Simulation summary

formula	space group	functional	result
triclinic C14H13N3O7	No. 2	r2SCAN+rVV10	E_above_hull 366 meV per atom; cohesive energy per atom 4.93 eV/atom; mass per unit volume 1.64 g cm⁻³
tetragonal Zr2FeNiIr2Al2	No. 115	r2SCAN	electron occupation of the 5d subshell per iridium atom 8.0; E_F-referenced center of mass of the occupied Ir 5d partial DOS -3.39 eV; electron occupation of the 3p subshell per aluminum atom 2.4; E_F-referenced center of mass of the occupied Al 3p partial DOS -3.64 eV